Calculated properties

Q: What does HSE06 ΔSCF on r2SCAN geometries give for Be on Si's site next to Cl on C's site in 4H-SiC (P63mc) (4H polytype, charge -1, on the Si site with 4 C at 1.88 to 1.89 Å and the C site with 4 Si at 1.88 to 1.90 Å, atom: Be with 3 C at 1.81 Å and 1 Cl at 2.22 Å, part of the defect) (remark: such values missed their lab check, which had only other elements)?
A: The Be 1s core-level shift with respect to Be_Si in the -2 charge state is 1.18 eV.

Task: estimate the PBEsol ΔSCF on r2SCAN geometries result for Be_{C}–Si_{C} in diamond (C) (charge 0, atom: Be with 6 C at 1.62 to 1.95 Å and 1 Si at 1.95 Å, part of the defect) (remark: such values missed their lab check, which had only other elements; one k-point can split like atoms by about 0.3 eV).
Answer: Be 1s core-level shift with respect to Be_C in the -2 charge state 6.42 eV

Task: estimate the HSE06 ΔSCF on r2SCAN geometries result for Be_{Ga}–F_{N} in wurtzite GaN (P6_3mc) (charge +1, atom: Be with 3 N at 1.70 to 1.71 Å, part of the defect) (remark: such values missed their lab check, which had only other elements).
Answer: Be 1s core-level shift with respect to Be_Ga in the -1 charge state 1.11 eV

Q: What does HSE06 ΔSCF on r2SCAN geometries give for Be_{Al}–Si_{Al} in wurtzite AlN (P6_3mc) (charge 0, atom: Be with 4 N at 1.79 to 2.01 Å, part of the defect) (remark: such values missed their lab check, which had only other elements)?
A: The Be 1s core-level shift with respect to Be_Al in the -1 charge state is 0.69 eV.